P-doped silica glass (PSG, atomic P/Si = 1/8, Si32P4O74 supercell), reaction P=O + HCl → P(Cl)-OH of one molecule with one P=O bond, at one 1.45 Å bond picked as typical, with the attacked P bonded to O at 1.45, O at 1.55, O at 1.55 and O at 1.59 Å, and the double bond's O to 1 P, in the product by r²SCAN+rVV10 (remark: the glass is a bond-switching model) -> d(P–O) between the attacked P and the double bond's O 1.57 Å, distance between the attacked P and the Cl of the molecule 2.18 Å, separation of the migrating hydrogen from the molecule-derived chlorine 3.58 Å, d(O_double bond–H_transferred) 0.98 Å